Computed values

Zr5Ge3 (P6_3/mcm), (0001) face, top layer Zr3Ge3, then 2 Zr; r2SCAN; vacuum work function 4.0 eV
rock-salt lead(II) telluride, missing Te atom, growth conditions most conducive to defect formation; r2SCAN+rVV10 with HSE06 band edges (remark: further charges may be stable); defect formation enthalpy with the Fermi energy at midgap 1.10 eV
CsAgHfTe3 (P2_1/m), Al atom occupying a Hf lattice site, growth conditions most conducive to defect formation; r2SCAN+rVV10 with HSE06 band edges; formation energy E_f of the defect with charge 0 for a Fermi level at the top of the valence band 0.89 eV; formation energy E_f of the defect with charge -1 for a Fermi level at the top of the valence band 0.92 eV
SrY2O4 (Cmcm), interstitial Sr; HSE06 (remark: further charges may be stable); trap level E_t − E_v (+1/+2) 4.58 eV; trap depth E_c − E_t (+1/+2) 0.12 eV; trap level E_t − E_v (0/+1) 4.67 eV; trap depth E_c − E_t (0/+1) 0.03 eV
La3YO6 (Ia-3), La antisite on the Y site, growth conditions most conducive to defect formation; r2SCAN with HSE06 band edges (remark: Its formation energy is below zero at every Fermi level, so either the crystal takes up this defect in bulk, or a competing phase that would limit it isn't listed); defect formation enthalpy with the Fermi energy at midgap -0.21 eV
InO (I4/mmm), interstitial H; r2SCAN with HSE06 band edges; trap level E_t − E_v (0/+1) 1.61 eV; trap depth E_c − E_t (0/+1) 0.02 eV
Mg2ZnS3 (Cc), missing S atom, 4a (0.38, 0.08, 0.13), allowed μ_i giving the lowest defect ΔH_f; r2SCAN with HSE06 band edges; formation energy E_f of the defect with charge +2 for a Fermi level at the top of the valence band -1.87 eV; formation energy E_f of the defect with charge +1 for a Fermi level at the top of the valence band 0.44 eV; formation energy E_f of the defect with charge 0 for a Fermi level at the top of the valence band 2.52 eV; formation energy E_f of the defect with charge -1 for a Fermi level at the top of the valence band 6.25 eV; formation energy E_f of the defect with charge -2 for a Fermi level at the top of the valence band 10.22 eV
alpha-gallium(III) nitride, Fe atom occupying a Ga lattice site adjacent to a Li atom occupying a Ga lattice site; HSE06; pair binding energy (Fermi level at the valence band maximum, > 0 is attractive) 0.41 eV; pair binding energy (Fermi level in the middle of the gap, > 0 is attractive) 0.09 eV; pair binding energy (Fermi level at the conduction band minimum, > 0 is attractive) -0.35 eV; pair binding energy (neutral defects, > 0 is attractive) 0.32 eV
AgCuAl2Se4 (I-42m), Al antisite on the Cu site, growth conditions most conducive to defect formation; r2SCAN with HSE06 band edges (remark: further charges may be stable); defect formation enthalpy with the Fermi energy at midgap 1.31 eV
ordered BaSe0.25S0.75 (Cmmm), Se antisite on the S site, atomic position 4e: 0.25, 0.25, 0; r2SCAN+rVV10 with HSE06 band edges; emission linewidth at room temperature for electron capture by the +1 charge state 0.34 eV
InWO4 (Cmmm), (111) face, top layer O, then O and InW; r2SCAN+U; mean of the two principal surface stresses (tension positive) 1.3 N/m
Y2BiO2 (I4/mmm), neutral missing Bi atom, Bi-rich limit; r2SCAN; unrelaxed defect formation energy 1.60 eV
ditantalum carbide (Pnnm), (100) face, top layer half a plane of C, then 2 Ta; r2SCAN; E_surf 3.6 J/m^2
magnesium ditantalate (P4_2/mnm), Mg self-interstitial; r2SCAN with HSE06 band edges (remark: further charges may be stable); no-phonon line energy for hole trapping by the defect in charge state +1 3.88 eV; Franck–Condon relaxation energy on hole trapping by the +1 charge state 1.15 eV; mean phonon energy ħω for hole capture at q = +1 70 meV; S (Huang–Rhys, lower bound) for h⁺ capture at q = +1 16.4; classical activation barrier to radiationless hole capture at a centre of charge +1 1.61 eV; PL peak position for radiative hole capture by the +1 charge state 2.73 eV
BiAlS3 (P2_1/c), (10-2) face, top layer S, then Bi, from the bulk band edges; r2SCAN+rVV10; CBM depth below vacuum 3.4 eV
Zr4Co2In5 (P2/m), (001) face, top layer half a plane of In, then In and Zr; r2SCAN; outward shift δz of outer In atoms with respect to mid-slab -0.01 Å